Computed values

ScHf3Mo8 [R3m]
functional: r2SCAN
R at λ = 450 nm: 62 %
R at λ = 550 nm: 66 %
R at λ = 633 nm: 64 %
R at λ = 650 nm: 64 %

MgAu2Zn2 [I4/mmm]
functional: r2SCAN
R at λ = 450 nm: 71 %
R at λ = 550 nm: 78 %
R at λ = 633 nm: 80 %
R at λ = 650 nm: 80 %

Y3Ni3Zn8 [Immm]
functional: r2SCAN
R at λ = 450 nm: 55 %
R at λ = 550 nm: 61 %
R at λ = 633 nm: 66 %
R at λ = 650 nm: 66 %

YPdPt2Si2 [P-3m1]
functional: r2SCAN
R at λ = 450 nm: 41 %
R at λ = 550 nm: 57 %
R at λ = 633 nm: 64 %
R at λ = 650 nm: 65 %

ScRhAgIn [F-43m]
functional: r2SCAN
R at λ = 450 nm: 47 %
R at λ = 550 nm: 40 %
R at λ = 633 nm: 43 %
R at λ = 650 nm: 45 %

TcAl6 [Cmcm]
functional: r2SCAN
R at λ = 450 nm: 55 %
R at λ = 550 nm: 54 %
R at λ = 633 nm: 56 %
R at λ = 650 nm: 56 %

ZrPd7Ge2 [I4/mmm]
functional: r2SCAN
R at λ = 450 nm: 58 %
R at λ = 550 nm: 61 %
R at λ = 633 nm: 59 %
R at λ = 650 nm: 58 %

Mg14ZrCu [Amm2]
functional: r2SCAN
R at λ = 450 nm: 78 %
R at λ = 550 nm: 78 %
R at λ = 633 nm: 79 %
R at λ = 650 nm: 79 %

Ga7Sn6 [R-3m]
functional: r2SCAN
R at λ = 450 nm: 88 %
R at λ = 550 nm: 87 %
R at λ = 633 nm: 86 %
R at λ = 650 nm: 87 %

Sc4Co3Al16 [P4/mmm]
functional: r2SCAN
R at λ = 450 nm: 52 %
R at λ = 550 nm: 55 %
R at λ = 633 nm: 54 %
R at λ = 650 nm: 54 %

ScTa4C4 [I4/m]
functional: r2SCAN
R at λ = 450 nm: 52 %
R at λ = 550 nm: 50 %
R at λ = 633 nm: 51 %
R at λ = 650 nm: 53 %

La6AsP2S3 [C2/m]
functional: r2SCAN+rVV10
R at λ = 450 nm: 28 %
R at λ = 550 nm: 23 %
R at λ = 633 nm: 14 %
R at λ = 650 nm: 12 %